We ran r2SCAN on a free-standing 2D crystal of Sn3PbS2Se2 (remark: doubtful: it includes the strain energy of another functional's geometry) and found that its mixing energy relative to isostructural Sn2SSe and Pb2SSe sheets is 3.430 meV/atom.